rhombohedral Cr₃N₂ (R-3m, #166), -1.6% strain applied along the [1-100] axis
functional: MACE-MPA-0 (machine-learned potential)
remark: without LO-TO splitting
top zone-centre optical mode: 467 1/cm

stannite Ag₂S₄SnZn, +1% equibiaxial strain in (110)
functional: HSE06
remark: without LO-TO splitting
top zone-centre optical mode: 342 1/cm

Si5C (P3m1), +1.6% biaxial strain in the (0001) plane, other dimensions held
functional: PBEsol
remark: without LO-TO splitting
top zone-centre optical mode: 714 1/cm

monoclinic CdMg₂O₄Zn (Cm, #8)
functional: PBEsol
remark: without LO-TO splitting
top zone-centre optical mode: 557 1/cm

Sc2CdGa (Fm-3m)
functional: PBEsol
remark: without LO-TO splitting
top zone-centre optical mode: 217 1/cm

Ni4InAl3 (P4/mmm)
functional: PBEsol
remark: without LO-TO splitting
top zone-centre optical mode: 374 1/cm

cubic Hf₃N₄ (I-43d, #220), -3% strain applied along the [110] axis
functional: HSE06
remark: without LO-TO splitting
top zone-centre optical mode: 719 1/cm

tetragonal Ti₄W (I4/m, #87)
functional: r²SCAN
remark: without LO-TO splitting
top zone-centre optical mode: 266 1/cm